Computed values

DD-PBE0 on HSE06 geometries run on bixbyite diindium trioxide in Ia-3, complex of a gallium substitutional on indium and a native oxygen interstitial, charge +1, spin 1/2, on the In site with 6 O at a mean 2.19 Å, about C1 symmetry, nucleus: In with 6 O at 2.13 to 2.24 Å, 4.7 Å from the atom with the most spin (remark: the isotropic part lacks core polarization) finished: ¹¹⁵In isotropic hyperfine constant = -7.62 MHz, b(¹¹⁵In) (A∥ = a + 2b) = 1.12 MHz